DFT results

DFT-HSE06 predicts that C$_{17}$H$_{16}$ClN$_{3}$O$_{2}$ (P$\bar{1}$, #2) has a calculated band gap of 2.83 eV.
DFT-r2SCAN gives ScHf$_{4}$Al intermetallic (C2/m, #12) a calculated band gap of 0.00 eV.
DFT-r2SCAN gives MnFeNiSn intermetallic (F$\bar{4}$3m, #216) a calculated band gap of 0.00 eV.
DFT-HSE06 gives CaFr$_{2}$At$_{4}$ (I4/mmm, #139) a calculated band gap of 3.66 eV.
GW (G0W0@r2SCAN) gives GaCdSbTe (R3m, #160) a calculated band gap of 0.73 eV.
DFT-HSE06 gives KAsH (C2/m, #12) a calculated band gap of 0.85 eV.
DFT-HSE06 predicts that Zr$_{6}$Li$_{6}$HCl$_{18}$ (P1, #1) has a calculated band gap of 1.02 eV.
r2SCAN+U predicts that strontium zinc cobalt oxide (Sr$_{3}$ZnCoO$_{6}$) (C2/c, #15) has a calculated band gap of 1.66 eV.
DFT-HSE06 gives potassium sodium protactinium oxide (K$_{2}$NaPaO$_{4}$) (P2/m, #10) a calculated band gap of 5.04 eV.
DFT-HSE06 gives cesium rubidium bromide (CsRb$_{2}$Br$_{3}$) (P$\bar{3}$m1, #164) a calculated band gap of 5.52 eV.
DFT-HSE06 predicts that barium cerium silver bromide (BaCeAg$_{2}$Br$_{8}$) (P$\bar{1}$, #2) has a calculated band gap of 1.41 eV.
DFT-HSE06 gives cesium sodium cadmium chloride (Cs$_{3}$Na$_{3}$CdCl$_{8}$) (R$\bar{3}$m, #166) a calculated band gap of 5.36 eV.
DFT-r2SCAN gives Al2Am2SiO7 (P21) a calculated band gap of 0.00 eV.
DFT-HSE06 predicts that beta-manganese sulfide (F$\bar{4}$3m, #216) has a calculated band gap of 3.36 eV.
DFT-HSE06 gives cesium strontium chromium oxide (CsSrCrO$_{4}$) (P2$_{1}$/m, #11) a calculated band gap of 2.25 eV.
DFT-HSE06 gives gold tin antimonide (Au$_{3}$Sn$_{5}$Sb) (P2/m, #10) a calculated band gap of 0.00 eV.
DFT-r2SCAN predicts that EuCrO$_{5}$H (P2$_{1}$/c, #14) has a calculated band gap of 0.56 eV.
DFT-r2SCAN predicts that cesium silver palladium fluoride (Cs$_{3}$Ag$_{2}$PdF$_{9}$) (P$\bar{3}$m1, #164) has a calculated band gap of 0.19 eV.
DFT-HSE06 predicts that C$_{20}$H$_{34}$N$_{2}$NiO$_{4}$P$_{2}$S$_{4}$ (P$\bar{1}$, #2) has a calculated band gap of 3.56 eV.
DFT-HSE06 gives C$_{7}$H$_{6}$BrN$_{3}$O (P$\bar{1}$, #2) a calculated band gap of 3.85 eV.
DFT-HSE06 gives nickel gallium oxide (NiGaO$_{3}$) (P$\bar{1}$, #2) a calculated band gap of 2.15 eV.
DFT-HSE06 predicts that calcium actinium tin nitride (Ca$_{2}$AcSnN) (P4/mmm, #123) has a calculated band gap of 0.00 eV.
DFT-HSE06 predicts that SnVF4 (C2/c) has a calculated band gap of 2.06 eV.
r2SCAN+rVV10 predicts that FrK4Br5 (Immm) has a calculated band gap of 4.59 eV.